At the HSE06 level, N2 Nb1 Zr1 (space group #187) (same cell size and shape as HfZrN<sub>2</sub>) shows an electronic DOS in a window of about ±0.2 eV centered on the Fermi energy of 0.417 states/eV per atom.
According to r2SCAN, Al5 Co1 Cu3 Ni1 (space group #99) has an electronic DOS in a window of about ±0.2 eV centered on the Fermi energy of 0.186 states/eV per atom, a degree of spin polarisation around E<sub>F</sub> of 11.89 %, a G<sub>H</sub> of 76.79 GPa, a Hill Young's modulus E<sub>H</sub> of 197.2 GPa, a C<sub>11</sub> of 212.3 GPa and a C<sub>12</sub> of 122.0 GPa.
At the SG4 level, Cd1 Ir1 Li2 (space group #139) (remark: doubtful) shows an electronic DOS in a window of about ±0.2 eV centered on the Fermi energy of 0.386 states/eV per atom and a ⟨v<sub>F</sub>⟩ of 5.630 10⁵ m/s.
According to LDA, Fe3 Ta2 V1 (space group #166) (120-degree spin ordering) has an electronic DOS in a window of about ±0.2 eV centered on the Fermi energy of 1.442 states/eV per atom and a maximum local spin moment of 0.001 μB.
At the HISS level, Mg5Zn (space group Amm2) (+1% biaxial strain in the (100) plane) shows an electronic DOS in a window of about ±0.2 eV centered on the Fermi energy of 0.305 states/eV per atom, a ΔE vs. the undeformed cell of 1.324 meV per atom and a mean biaxial stress (tension positive) of 0.893 GPa.
At the r2SCAN+SOC level, In1 P2 Zn2 (space group #139) shows an electronic DOS in a window of about ±0.2 eV centered on the Fermi energy of 0.362 states/eV per atom.
According to rev-vdW-DF2, Te2 V1 (space group #186) (ε<sub>biax</sub> = +0.75% in the (0001) plane) (remark: doubtful: the average over energy may be far from the value at the Fermi level itself, and can even change the other way) has an electronic DOS in a window of about ±0.2 eV centered on the Fermi energy of 0.679 states/eV per atom.
At the PBEsol level, Ag1 Al4 Ni2 (space group #160) (same cell size and shape as Ni<sub>2</sub>CuAl<sub>4</sub>) shows an electronic DOS in a window of about ±0.2 eV centered on the Fermi energy of 0.414 states/eV per atom.
At the HSE06 level, V5NiGe4 (space group Pm) shows an electronic DOS in a window of about ±0.2 eV centered on the Fermi energy of 0.340 states/eV per atom.
At the LDA level, Zr3SnN (space group Cmcm) (on the lattice of Ti3SnN) shows an electronic DOS in a window of about ±0.2 eV centered on the Fermi energy of 0.520 states/eV per atom.
According to r2SCAN, Au2 Pd1 Zn5 (space group #139) (under 8 GPa pressure) has an electronic DOS in a window of about ±0.2 eV centered on the Fermi energy of 0.201 states/eV per atom.
At the LAK level, A15 Mo<sub>3</sub>Ge (under 6 GPa pressure) (remark: doubtful) shows an electronic DOS in a window of about ±0.2 eV centered on the Fermi energy of 0.470 states/eV per atom.